Computed values

At the EAM (force field) level, AgAl6 (R-3, rhombohedral) shows a lowest zone-centre optic mode frequency (negative when imaginary) of 112.4 1/cm.
According to DFT-PBE, the Pb_Ga defect in Cu2InGaO4 (P-3m1, trigonal) (1-in-4 replacement) has a length of lattice vector a of 3.280 Å, a c of 11.66 Å, an avg. dopant–NN distance (6 neighbors) of 2.341 Å and a volumetric strain based on volume per atom of 5.649 %.
At the AM05 level, the Bi_Nb defect (next to 2 C and 4 N) in Hf2Nb2CN3 (Pm, monoclinic) (1-in-8 replacement) (remark: doubtful: it includes the strain energy of another functional's geometry) shows a substitutional energy of 6.8 eV.
According to DFT-PBE, Ba3SrIn2Ta2O12 (I4mm, tetragonal) (remark: doubtful: the cell and its end members may not have kept one structure) has a formation energy referenced to the P4/mmm phases of Ba2InTaO6 and Sr2InTaO6 of -0.081 meV atom⁻¹.
At the DFT-PBEsol level, RuRh5(100) (C2/m, monoclinic) (d_slab = 5.7 Å) shows an E_vac − E_F of 5.0 eV.
At the r2SCAN+rVV10 level, TiCoSi4(010) (Amm2, orthorhombic) (d_slab = 6.9 Å) shows an E_vac − E_F of 4.7 eV.
At the DFT (LDA) level, CoCuAl(110) (F-43m, cubic) (d_slab = 9.7 Å) (remark: doubtful: the run may have ended in a false, metastable or unconverged electronic or spin state) shows a degree of spin polarisation around E_F of -31.83 %.
At the DFT (LDA) level, ordered Sc0.5Al0.5N(11-20) (R-3m, rhombohedral) (d_slab = 9.2 Å) shows a computed minimum direct energy gap of 1.323 eV.
At the DFT (r2SCAN) level, a freestanding sheet of ordered InSe0.5S0.5 (R3m, rhombohedral) (1-layer) (remark: doubtful) shows an ionisation energy of 6.4 eV.
At the DFT-PBEsol level, FeCoSi4(001) (C2/m, monoclinic) (d_slab = 12.9 Å) (remark: doubtful) shows an E_vac − E_F of 4.8 eV.
At the DFT (LDA) level, diamond-cubic Ge(111) (Fd-3m, cubic) (slab thickness 13.1 Å, H-passivated) shows a computed energy band gap of 0.5 eV.
At the DFT (LDA) level, Hf2Zr2CN3(11-20) (P-3m1, trigonal) (d_slab = 6.3 Å) shows a density of states within about 0.2 eV of the Fermi energy of 0.648 states/eV per atom.